Simulation summary

alpha-aluminum oxide in R-3c, rhombohedral, C replacing Al complexed with H in an interstitial position (C_Al–H_i), charge +1, spin 1/2, about C1 symmetry, nucleus: Al with 6 O at 1.76 to 2.17 Å, 3.14 Å from the atom with the most spin
functional: HSE06
remark: this charge is never the stable one; the isotropic part lacks core polarization
isotropic ²⁷Al HFCC: 13.6 MHz
²⁷Al anisotropic hyperfine constant b (A∥ = a + 2b): 1.42 MHz

wurtzite AlN in P63mc, vacancy of Al next to a vacancy of N, charge +3, spin 3/2, about Cs symmetry, nucleus: Al with 4 N at 1.87 to 1.89 Å, 1.89 Å from the atom with the most spin, mean of 2 alike, the lower in isotropic coupling's size of 2 such
functional: HSE06
remark: a state with opposed spins is lower; the ground state is unsure; the isotropic part lacks core polarization
isotropic ²⁷Al HFCC: -9.28 MHz
²⁷Al anisotropic hyperfine constant b (A∥ = a + 2b): 0.34 MHz